DFT results

Task: estimate the rev-vdW-DF2 result for BHCl2 on Ru(0001).
Answer: minimum adsorbate–surface Cl–Ru distance 2.47 Å, minimum adsorbate–surface B–Ru distance 2.17 Å, minimum adsorbate–surface H–Ru distance 1.78 Å, Cl-B bond length of the adsorbed species 1.90 Å and B-H bond length of the adsorbed species 1.34 Å